First-principles data

When ZnCoC4N4Se4 in I-4 is calculated with PBEsol, the net magnetization is 0.21 μB per atom. We ran LDA on YMn2O6 in P-31m and found that its net magnetization is 0.56 μB per atom. We ran rev-vdW-DF2 on monoclinic Hf2ZrVSe8 in C2/m, No. 12 and found that its net magnetization is 0.10 μB per atom. When hcp Co (-2.4% strain along [1-100], no Poisson relaxation) is calculated with PBEsol, the net magnetization is 1.54 μB per atom. As measured, unstrained Co (P63/mmc) has a saturation moment per atom of 1.7 μB (bulk).